According to PBEsol Born-Oppenheimer dynamics with relativistic knock-on kinematics, Tl knocked out of GaAs at −1.7% strain has a least electron energy that displaces of 528 keV.
At the PBEsol Born-Oppenheimer dynamics with relativistic knock-on kinematics level, Tl displaced from its lattice site in InSb at −1% strain shows a least electron energy that displaces of 380 keV.
At the VASP (LDA) level, Tl knocked out of GaP at +2.5% strain shows a least electron energy that displaces of 690 keV, an energy of the Frenkel pair of 6.16 eV, a barrier against return of 0.0253 eV and a pair's relaxation volume of 2.33 Å³.